Simulation summary

compound & space group & system & method & result \\
\hline
Ru$_{3}$Rh$_{2}$NiAl$_{6}$ & No. 71 & sheared by +4.5% between the [001] and [100] axes & PBE & average nearest-neighbor distance 2.566 Å; shortest bond length from Rh to its first coordination sphere 2.576 Å; longest Rh bond length in the first coordination shell 2.590 Å \\
gupeiite (Fe$_{3}$Si) & - & - & PBEsol & lowest ω$_{opt}$(Γ) (< 0 if imaginary) 265.2 cm⁻¹ \\
HfNbAs$_{4}$ & No. 8 & - & PET-OMat-S (machine-learned potential) & lowest ω$_{opt}$(Γ) (< 0 if imaginary) 87.42 cm⁻¹ \\
BiSbSeTe$_{2}$ & - & atomically thin sheet, biaxial strain ε$_{∥}$ = +1% & HSEsol & E$_{vac}$ − E$_{CBM}$ 4.70 eV \\